Simulation summary

At the PBE with spin-orbit coupling level, KTl2AuO2 (space group No. 58) shows an E_inv (PBE, < 0 if inverted) of 0.46 eV.